DFT results

tetragonal Cu2S4SnZn [P-42m, tetragonal], -3.6% equibiaxial strain in (001), other strain components zero by PET-OMAD-S (machine-learned potential) -> strain energy 28.45 meV per atom, mean in-plane stress σ∥ (positive = tensile) -7.116 GPa
cubic CsRbS [F-43m, cubic] by PET-MAD-S 1.6 (machine-learned potential) (remark: without LO-TO splitting) -> maximum zone-center phonon frequency (no LO-TO splitting) 138 cm-1
trigonal Ba3O2S [P-3m1, trigonal] by PBEsol -> computed lowest direct band-gap energy E_dir 1.914 eV
orthorhombic Ba2O3Sr [Cmcm, orthorhombic] by r²SCAN (remark: doubtful) -> directionally averaged hole effective mass (harmonic mean) 0.893 m_0
rhombohedral BeS3SeZn3 [R3m, rhombohedral] by PBEsol -> elastic constant C13 45.27 GPa, elastic constant C33 156.6 GPa, elastic constant C44 31.01 GPa, Poisson's ratio (Voigt–Reuss–Hill average) 0.300, vL (polycrystal) 5.447 km s⁻¹, transverse sound velocity vt of the polycrystalline aggregate 2.911 km s⁻¹
monoclinic Ca2ClN2 [C2/c, monoclinic] by r²SCAN -> lowest zone-center optical phonon frequency (negative if imaginary) 117.4 cm-1
cubic NPtTa3 [Pm-3m, cubic] by LDA -> N(E) within ~0.2 eV of EF 0.728 states/eV per atom
tetragonal Ag2GePSr [I4mm, tetragonal] by PBEsol (remark: without LO-TO splitting) -> maximum zone-center phonon frequency (no LO-TO splitting) 320 cm-1